Calculated properties

Hg2Zn2SeTe3 (P3m1) by MACE-MPA-0 (machine-learned potential) => bulk modulus 41 GPa